compound; space group; functional; n-type DOS effective mass [m_e]; effective density of states in the conduction band at 300 K [cm^-3]; energy offset of the second conduction band from the first [eV]; mh [m_e]; m*_DOS,h [m_e]; effective density of states for holes at T = 300 K [cm^-3]
trigonal Ba3CaPa2O9; P-3m1; DFT-r2SCAN; 17; 1.7e+21; 0.00; 1.8; 3.8; 1.9e+20